Calculated properties

When neutral antisite iron on the platinum sublattice (next to 2 Fe, 7 Pd and 3 Pt) in monoclinic Fe2Pt5Pd5 (C2/m) (36-atom supercell) is calculated with GGA-PBEsol, the D(E) averaged from about 0.4 eV below to about 0.4 eV above EF is 0.966 states/eV per atom, the spin polarization around the Fermi energy is -14.77 %, the cell spin magnetic moment is 29.99 μB and the maximum site-projected spin moment is 3.267 μB. When hexagonal BaTaSe3 (P63/mmc) is calculated with GGA-PBEsol, the D(E) averaged from about 0.4 eV below to about 0.4 eV above EF is 0.349 states/eV per atom. We ran DFT-LDA on the neutral hydrogen interstitial in monoclinic La2ZnGa2 (C2/m) (30-atom supercell) and found that its D(E) averaged from about 0.4 eV below to about 0.4 eV above EF is 0.680 states/eV per atom. We ran r²SCAN on a gold-on-zinc substitution in tetragonal V2Ir3Zn (P4/mmm) (substitution level 1/4) and found that its D(E) averaged from about 0.4 eV below to about 0.4 eV above EF is 0.845 states/eV per atom. When a tantalum-on-hafnium substitution in tetragonal Hf2Zn (I4/mmm) (substitution level 1/18) is calculated with HSE, the D(E) averaged from about 0.4 eV below to about 0.4 eV above EF is 0.505 states/eV per atom. We ran GGA-PBEsol on a neutral K vacancy in K2CuPbN6O12 (Fmmm) (44-atom cell) (remark: doubtful) and found that its D(E) averaged from about 0.4 eV below to about 0.4 eV above EF is 0.170 states/eV per atom and its cell spin magnetic moment is 2.964 μB. When a neutral Ge-on-Pd antisite (4-fold site) in CaPd2GaGe (P4/nmm) (30-atom cell) is calculated with r²SCAN+SOC, the D(E) averaged from about 0.4 eV below to about 0.4 eV above EF is 0.459 states/eV per atom. We ran r²SCAN+SOC on neutral antisite copper on the molybdenum sublattice (next to 12 Al) in orthorhombic WMo3Cu2Al10 (Cmmm) (32-atom supercell) and found that its D(E) averaged from about 0.4 eV below to about 0.4 eV above EF is 0.205 states/eV per atom.